Simulation summary

Zn2TeSe(11-20) surface in R3m, #160 by r²SCAN+rVV10 → surface energy 0.43 J/m2
colquiriite-type CoCaLiF6(2-1-14) surface, nonmagnetic calculation by r2SCAN → surface energy 0.81 J/m2
Ge3SiTe4 in Pm-3m, (100) surface by r²SCAN+rVV10 → surface energy 0.35 J/m2
Mg3Ni3MnO8 in R-3m, (01-12) surface by r²SCAN+U → surface energy 1.16 J/m2
Al2GaFe3(001) surface in P4/mmm, #123 by r2SCAN → surface energy 1.92 J/m2
Pd6Au5Ge in Immm, (010) surface by r2SCAN → surface energy 1.35 J/m2
Ga3Fe(112) surface in P42/mnm, #136, nonmagnetic calculation by r2SCAN → surface energy 1.57 J/m2
ScPb2SbO6(100) surface in Imm2, #44 by r2SCAN → surface energy 0.94 J/m2
C16H12N2ClF(111) surface in P-1, #2 by r²SCAN+rVV10 → surface energy 0.14 J/m2
Ti10Sn3Sb3 in P-62m, (10-10) surface by r2SCAN → surface energy 1.34 J/m2
Cu2B2Se3S(30-1) surface in C2, #5 by r2SCAN → surface energy 0.40 J/m2
S(21-30) surface in P3221, #154 by r²SCAN+rVV10 → surface energy 0.15 J/m2
CdCu2GeTe2S2(100) surface in C2, #5 by r2SCAN (remark: may be polar) → surface energy 0.77 J/m2
BeSiAsP in I212121, (110) surface by r2SCAN → surface energy 1.09 J/m2
HfCaGeO5(100) surface in C2/c, #15 by r2SCAN → surface energy 0.92 J/m2
orthorhombic NaBH4(212) surface by r2SCAN → surface energy 0.22 J/m2
WZrN2(210) surface in P4/mmm, #123 by r2SCAN (remark: perhaps lowered by a distortion) → surface energy 0.89 J/m2
ZrBa6O8(511) surface in Fm-3m, #225 by r2SCAN → surface energy 0.64 J/m2
CuCo2Fe8(310) surface in C2/m, #12 by r2SCAN → surface energy 2.64 J/m2
Ga5Mn2Hf(001) surface in I4/mmm, #139 by r2SCAN → surface energy 1.42 J/m2
A15 HgTi3(310) surface in Pm-3n, #223 by r2SCAN → surface energy 1.99 J/m2
ZnIrZr(130) surface in Cmcm, #63 by r2SCAN → surface energy 1.69 J/m2
TiHfPb2O6(100) surface in I4mm, #107 by r2SCAN → surface energy 0.98 J/m2
Th5Nd(103) surface in P4/mmm, #123 by r2SCAN → surface energy 1.07 J/m2